SiMe3(NMe2) adsorbed on hydroxylated monoclinic HfO2(001), with 7.6 bridging OH per nm², adsorbed as the whole molecule, 0.95 per square nanometre
functional: r2SCAN+rVV10
length of the shortest adsorbate-to-surface H-Hf bond: 2.68 Å
shortest O-H···N hydrogen bond length, from surface H to acceptor N: 1.69 Å
largest change in d(Si–N) from the free to the adsorbed molecule: 0.030 Å
largest change in d(C–N) from the free to the adsorbed molecule: 0.015 Å
largest change in d(Si–C) from the free to the adsorbed molecule: -0.010 Å